Formula, Symmetry, Case, Method, Remark, Result
K2PdCl4, P4/mmm, electrons, r2SCAN + spin-orbit coupling, -, thermopower S with 1e+18 carriers/cm³ at 900 K -701 μV K⁻¹; thermopower S with 1e+19 carriers/cm³ at 900 K -504 μV K⁻¹; thermopower S with 1e+20 carriers/cm³ at 900 K -307 μV K⁻¹; thermopower S with 1e+21 carriers/cm³ at 900 K -120 μV K⁻¹
Cl4K2Mg, I4/mmm, valence-band holes, HSE06 + spin-orbit coupling, -, thermopower S with 1e+18 carriers/cm³ at 900 K 841 μV K⁻¹; thermopower S with 1e+19 carriers/cm³ at 900 K 643 μV K⁻¹; thermopower S with 1e+20 carriers/cm³ at 900 K 445 μV K⁻¹; thermopower S with 1e+21 carriers/cm³ at 900 K 251 μV K⁻¹
BGaO4Pb, Pnma, conduction electrons, HSE06 + spin-orbit coupling, -, thermopower S with 1e+18 carriers/cm³ at 900 K -740 μV K⁻¹; thermopower S with 1e+19 carriers/cm³ at 900 K -542 μV K⁻¹; thermopower S with 1e+20 carriers/cm³ at 900 K -344 μV K⁻¹; thermopower S with 1e+21 carriers/cm³ at 900 K -151 μV K⁻¹
LiNb3O8, Cmcm, holes, r2SCAN + spin-orbit coupling, "The holes are so heavy that they may hop rather than move in bands, which the calculation assumes", thermopower S with 1e+18 carriers/cm³ at 900 K 822 μV K⁻¹; thermopower S with 1e+19 carriers/cm³ at 900 K 624 μV K⁻¹; thermopower S with 1e+20 carriers/cm³ at 900 K 425 μV K⁻¹; thermopower S with 1e+21 carriers/cm³ at 900 K 226 μV K⁻¹
F6GaNb, R-3, conduction electrons, HSE06 + spin-orbit coupling, "The electrons are so heavy that they may hop rather than move in bands, which the calculation assumes", thermopower S with 1e+18 carriers/cm³ at 900 K -865 μV K⁻¹; thermopower S with 1e+19 carriers/cm³ at 900 K -666 μV K⁻¹; thermopower S with 1e+20 carriers/cm³ at 900 K -468 μV K⁻¹; thermopower S with 1e+21 carriers/cm³ at 900 K -268 μV K⁻¹
AlB2-type B2Hf, P6/mmm, conduction electrons, r2SCAN + spin-orbit coupling, "The undoped crystal's own electrons and holes change the coefficient by 10 μV/K or more up to 10²¹ per cm³ at 300 K, up to 10²¹ at 600 K and up to 10²¹ at 900 K, and the second set's often at heavier doping and lower temperature too. Those values hang on the overlap, and on giving electrons and holes the same relaxation time. r2SCAN can close a real gap. HSE06 gives these bands no gap", thermopower S with 1e+18 carriers/cm³ at 900 K -32 μV K⁻¹; thermopower S with 1e+19 carriers/cm³ at 900 K -32 μV K⁻¹; thermopower S with 1e+20 carriers/cm³ at 900 K -32 μV K⁻¹; thermopower S with 1e+21 carriers/cm³ at 900 K -28 μV K⁻¹
AsAuGe, C2, conduction electrons, r2SCAN + spin-orbit coupling, "The undoped crystal's own electrons and holes change the coefficient by 10 μV/K or more up to 10¹⁹ per cm³ at 600 K and up to 10²⁰ at 900 K, and the second set's often at heavier doping and lower temperature too. Those values hang on the gap, and on giving electrons and holes the same relaxation time. r2SCAN usually makes a gap too narrow. HSE06 gives these bands a gap of 0.46 eV", thermopower S with 1e+18 carriers/cm³ at 900 K -1 μV K⁻¹; thermopower S with 1e+19 carriers/cm³ at 900 K -98 μV K⁻¹; thermopower S with 1e+20 carriers/cm³ at 900 K -242 μV K⁻¹; thermopower S with 1e+21 carriers/cm³ at 900 K -116 μV K⁻¹
zincblende MgTe, -, valence-band holes, r2SCAN + spin-orbit coupling, -, thermopower S with 1e+18 carriers/cm³ at 900 K 713 μV K⁻¹; thermopower S with 1e+19 carriers/cm³ at 900 K 515 μV K⁻¹; thermopower S with 1e+20 carriers/cm³ at 900 K 320 μV K⁻¹; thermopower S with 1e+21 carriers/cm³ at 900 K 150 μV K⁻¹
GeN4SiZn2, P21, conduction electrons, r2SCAN + spin-orbit coupling, -, thermopower S with 1e+18 carriers/cm³ at 900 K -472 μV K⁻¹; thermopower S with 1e+19 carriers/cm³ at 900 K -277 μV K⁻¹; thermopower S with 1e+20 carriers/cm³ at 900 K -111 μV K⁻¹
KMgSb, P4/nmm, conduction electrons, HSE06 + spin-orbit coupling, -, thermopower S with 1e+18 carriers/cm³ at 900 K -563 μV K⁻¹; thermopower S with 1e+19 carriers/cm³ at 900 K -368 μV K⁻¹; thermopower S with 1e+20 carriers/cm³ at 900 K -202 μV K⁻¹; thermopower S with 1e+21 carriers/cm³ at 900 K -118 μV K⁻¹
O8SnTi3, Immm, valence-band holes, r2SCAN + spin-orbit coupling, -, thermopower S with 1e+18 carriers/cm³ at 900 K 721 μV K⁻¹; thermopower S with 1e+19 carriers/cm³ at 900 K 523 μV K⁻¹; thermopower S with 1e+20 carriers/cm³ at 900 K 326 μV K⁻¹; thermopower S with 1e+21 carriers/cm³ at 900 K 146 μV K⁻¹
Cs2F6Ge, Fm-3m, conduction electrons, HSE06 + spin-orbit coupling, -, thermopower S with 1e+18 carriers/cm³ at 900 K -562 μV K⁻¹; thermopower S with 1e+19 carriers/cm³ at 900 K -365 μV K⁻¹; thermopower S with 1e+20 carriers/cm³ at 900 K -179 μV K⁻¹
Se2W, P63mc, valence-band holes, HSE06 + spin-orbit coupling, -, thermopower S with 1e+18 carriers/cm³ at 900 K 666 μV K⁻¹; thermopower S with 1e+19 carriers/cm³ at 900 K 469 μV K⁻¹; thermopower S with 1e+20 carriers/cm³ at 900 K 273 μV K⁻¹; thermopower S with 1e+21 carriers/cm³ at 900 K 97 μV K⁻¹
BrMoTe4, P-1, valence-band holes, r2SCAN + spin-orbit coupling, "The undoped crystal's own electrons and holes change the coefficient by 10 μV/K or more up to 10¹⁹ per cm³ at 900 K, and the second set's often at heavier doping and lower temperature too. Those values, of which some even have their sign reversed, hang on the gap, and on giving electrons and holes the same relaxation time. r2SCAN usually makes a gap too narrow. HSE06 gives these bands a gap of 1.29 eV", thermopower S with 1e+18 carriers/cm³ at 900 K -5 μV K⁻¹; thermopower S with 1e+19 carriers/cm³ at 900 K 484 μV K⁻¹; thermopower S with 1e+20 carriers/cm³ at 900 K 319 μV K⁻¹; thermopower S with 1e+21 carriers/cm³ at 900 K 129 μV K⁻¹
TlVO2(SO4)·3H2O, P21, conduction electrons, r2SCAN + spin-orbit coupling, "The electrons are so heavy that they may hop rather than move in bands, which the calculation assumes", thermopower S with 1e+18 carriers/cm³ at 900 K -798 μV K⁻¹; thermopower S with 1e+19 carriers/cm³ at 900 K -600 μV K⁻¹; thermopower S with 1e+20 carriers/cm³ at 900 K -401 μV K⁻¹; thermopower S with 1e+21 carriers/cm³ at 900 K -196 μV K⁻¹
As2O8ScY, I-4m2, conduction electrons, r2SCAN + spin-orbit coupling, -, thermopower S with 1e+18 carriers/cm³ at 900 K -658 μV K⁻¹; thermopower S with 1e+19 carriers/cm³ at 900 K -461 μV K⁻¹; thermopower S with 1e+20 carriers/cm³ at 900 K -274 μV K⁻¹; thermopower S with 1e+21 carriers/cm³ at 900 K -123 μV K⁻¹